With r2SCAN meta-GGA, we obtain for cubic Ga<sub>4</sub>Mn in Im-3m (under an applied pressure of 8 GPa) a magnetization M of 0.00 μB per atom.